Simulation summary

LDA (VWN) run on Gd2Pd2Pb (P4/mbm) finished: DOS near EF (about ±0.2 eV) = 0.640 states/eV per atom, near-EF spin polarization = -1.92 %, largest local magnetic moment (spin contribution) = 6.926 μB
r²SCAN+rVV10 run on CdSnHg2Te4 (Pmmm) finished: DOS near EF (about ±0.2 eV) = 0.310 states/eV per atom
DFT (r2SCAN) run on LaGa2 (P6/mmm) finished: DOS near EF (about ±0.2 eV) = 0.448 states/eV per atom, mean magnitude of the group velocity on the Fermi surface = 5.201 10⁵ m/s
DFT-PBE run on HfTa2NbC4 (I4/mmm), +2.25% biaxial strain in the (110) plane finished: DOS near EF (about ±0.2 eV) = 0.302 states/eV per atom
optB88-vdW run on FeB-type titanium monosilicide, ε_biax = +2.25% in the (001) plane, all other strains zero finished: DOS near EF (about ±0.2 eV) = 0.335 states/eV per atom
PW91 run on Nb2CN (P3m1), ε_[1-100] = +3.6%, uniaxial finished: DOS near EF (about ±0.2 eV) = 0.638 states/eV per atom, mean magnitude of the group velocity on the Fermi surface = 3.914 10⁵ m/s
WC run on TaW (Cmmm), +2.4% biaxial strain in the (001) plane finished: DOS near EF (about ±0.2 eV) = 0.706 states/eV per atom, mean magnitude of the group velocity on the Fermi surface = 6.716 10⁵ m/s
DFT-PBE run on V2Ti2CN3 (Pmm2) finished: DOS near EF (about ±0.2 eV) = 0.551 states/eV per atom